Computed values

crystal & system & theory & remark & thermochemical threshold energy at 0 K [eV] \\
\hline
electron-impact ion-pair formation from gas-phase YCl₂(NiPr₂) giving rearranged YCl(NiPr₂)⁺ and Cl⁻ & - & PBE0-D3(BJ)//ωB97X-D3(BJ) & not checked against measurements & 7.16 \\
the gas-phase dissociative ionization e⁻ + Cu(acac)(NMe3) → Cu(acac)⁺ + NMe3 + 2 e⁻ & acac: acetylacetonato & ωB97M-V//ωB97X-D3(BJ) & not checked against measurements; the double hybrid and the other functionals disagree & 9.00 \\
gas-phase dissociative ionization e⁻ + TeMe(OSiMe3) → TeMe + OSiMe3⁺ (rearranged) + 2 e⁻ & - & r2SCAN-D4//ωB97X-D3(BJ) & not checked against measurements & 8.72 \\
gas-phase dissociative ionization e⁻ + HfCp(NH2)2 → HfCp(NH2) + NH2⁺ + 2 e⁻ & - & CCSD(T)//ωB97X-D3(BJ) & not checked against measurements & 15.50 \\
gas-phase ion-pair formation e⁻ + Ga(NH2)(NHtBu)2 → Ga(NH2)(NHtBu)⁻ + NHtBu⁺ (rearranged) + e⁻ & - & r2SCAN-D4//ωB97X-D3(BJ) & not checked against measurements & 6.84 \\
gas-phase dissociative electron attachment e⁻ + SnCl2(NMe2) → SnCl2 + NMe2⁻ & - & CCSD(T)//ωB97X-D3(BJ) & not checked against measurements & 0.54 \\
gas-phase dissociative electron attachment e⁻ + Pt(MeCp)HMe2 → PtHMe2⁻ + MeCp & - & B2GP-PLYP-D3(BJ)//ωB97X-D3(BJ) & not checked against measurements & 1.58 \\
the gas-phase ion-pair formation e⁻ + Co(vtms)(CO)2(NO) → Co(vtms)(CO)2⁺ + NO⁻ + e⁻ & vtms: vinyltrimethylsilane & PBE0-D3(BJ)//ωB97X-D3(BJ) & not checked against measurements & 7.81 \\
gas-phase dissociative ionization e⁻ + PMe2(OiPr) → PMe(OiPr)⁺ + CH3 + 2 e⁻ & - & CCSD(T)//ωB97X-D3(BJ) & not checked against measurements & 9.92 \\
the gas-phase dissociative electron attachment e⁻ + VCl3(OtBu) → VCl2(OtBu)⁻ + Cl & - & PBE0-D3(BJ)//ωB97X-D3(BJ) & not checked against measurements & 1.14 \\
gas-phase dissociative electron attachment e⁻ + B(NH2)(NHtBu)2 → B(NHtBu)2 + NH2⁻ & - & PBE0-D3(BJ)//ωB97X-D3(BJ) & not checked against measurements & 4.44 \\
gas-phase dissociative ionization e⁻ + V(SiMe3)Cl3 → V(SiMe3)Cl2 + Cl⁺ + 2 e⁻ & - & ωB97M-V//ωB97X-D3(BJ) & not checked against measurements & 16.53 \\